Simulation summary

compound  space group  case  theory  result
RuPtCu2Al8  C222  -1.5% biaxial strain in the (001) plane  r2SCAN  longest distance from Al to its first shell of neighbours 3.307 Å; strain normal to the (001) plane 1.416 %
AgAl3  Cmmm  uniaxially strained by +1.6% along [010]  PBEsol  longest distance from Al to its first shell of neighbours 2.877 Å
GaAl3  C2/m  -3% isotropic strain within the (001) plane  PBE  longest distance from Al to its first shell of neighbours 2.964 Å; strain normal to the (001) plane 5.680 %
SrAl2HfO6  Imm2  +2% isotropic strain within the (100) plane  PBE  longest distance from Al to its first shell of neighbours 2.149 Å; strain normal to the (100) plane -1.124 %
Nb4AlN5  C2/m  -1% isotropic strain within the (100) plane  r2SCAN  longest distance from Al to its first shell of neighbours 2.088 Å; strain normal to the (100) plane 1.167 %
Mn2AlB2 MAB phase  Cmmm  +0.5% uniaxial strain along [100]  PBE  longest distance from Al to its first shell of neighbours 2.277 Å; mean transverse strain -0.149 %
GaAl2Sb3  Imm2  +2.25% uniaxial strain along [010]  PBEsol  longest distance from Al to its first shell of neighbours 2.690 Å; mean transverse strain -0.583 %
Al2NAs  Pmn2_1  uniaxially strained by +1% along [100]  LDA  longest distance from Al to its first shell of neighbours 1.982 Å; mean transverse strain -0.276 %
InGa2AlO6  Cm  +0.8% isotropic strain within the (001) plane  PBEsol  longest distance from Al to its first shell of neighbours 1.817 Å; strain normal to the (001) plane -0.487 %
AlB7N8  Cm  +3% isotropic strain within the (001) plane  PBE  longest distance from Al to its first shell of neighbours 1.839 Å; strain normal to the (001) plane -0.840 %
WRuCuAl  Pmmm  P = 5 GPa  r2SCAN  longest distance from Al to its first shell of neighbours 3.042 Å; change in volume -2.052 %
monoclinic aluminum orthoniobate  C2/m  uniaxially strained by +1% along [100]  PBE  longest distance from Al to its first shell of neighbours 1.995 Å; mean transverse strain -0.286 %
Nb2CuAl  Pmmm  +0.5% isotropic strain within the (001) plane  r2SCAN  longest distance from Al to its first shell of neighbours 2.845 Å; strain normal to the (001) plane -0.447 %
AsAl2BN4  Cm  P = 6 GPa  PBEsol  longest distance from Al to its first shell of neighbours 1.913 Å; change in volume -2.992 %
Hf2CuAl3  Cm  -1% isotropic strain within the (001) plane  PBEsol  longest distance from Al to its first shell of neighbours 2.975 Å; strain normal to the (001) plane 0.677 %
Al3B5N4P4  Cm  uniaxially strained by -1.5% along [100]  PBE+D3(BJ)  longest distance from Al to its first shell of neighbours 2.390 Å; mean transverse strain 0.255 %
GaAl4P5  Cm  +1% isotropic strain within the (001) plane  PBEsol  longest distance from Al to its first shell of neighbours 2.383 Å; strain normal to the (001) plane -0.818 %
CoCu3Al5  P2/m  at 6 GPa  PBEsol  longest distance from Al to its first shell of neighbours 2.885 Å; change in volume -5.015 %
InAl5  C2/m  uniaxially strained by +1.5% along [001]  PBE  longest distance from Al to its first shell of neighbours 3.181 Å; mean transverse strain -0.587 %
AlB2N3  Cm  P = 6 GPa  rev-vdW-DF2  longest distance from Al to its first shell of neighbours 1.938 Å; change in volume -3.589 %
YScAlN3  Amm2  -  r2SCAN  longest distance from Al to its first shell of neighbours 2.283 Å
InAlPAs  Pmm2  -  PBE  longest distance from Al to its first shell of neighbours 2.485 Å
Y2AlSi2  Immm  +4.5% uniaxial strain along [010]  r2SCAN  longest distance from Al to its first shell of neighbours 2.666 Å; mean transverse strain -1.005 %
AlB3N4  Imm2  -  PBE+D3(BJ)  longest distance from Al to its first shell of neighbours 1.699 Å